We ran rev-vdW-DF2 on the band of the bend of CH bonded to two C and Hf (the 4th highest in wavenumber of 5 such; 2 modes per cell) at the reacting site after the step O-Hf(C5H5)(NMe2)(OH)* + H2O → O-Hf(C5H5)(OH)2* + HNMe2 (earlier: HfCp(NMe2)3 binds at O-H and loses NMe2 as HNMe2, then H2O replaces the grafted group's NMe2 with OH, releasing HNMe2) on α-cristobalite SiO2(101) with 4.9 single silanols per nm² (1.6 nm² cell) (remark: such values missed their lab check in r2SCAN+rVV10; the product may have lower forms) and found that its harmonic wavenumber (intensity-weighted mean) is 882 cm-1. We ran PBEsol on HSE06 geometries on Si on Hf's site next to Si on Hf's site in HfO2 (Pca21) (charge +1, spin 1/2, about C1 symmetry, nucleus: Si with 5 O at 1.69 to 1.81 Å, part of the defect, 1.81 Å from the atom with the most spin) (remark: a lower, rearranged state exists; the electron may be partly the host's own) and found that its net spin on the atom (in its Voronoi cell) is -0.010 electrons.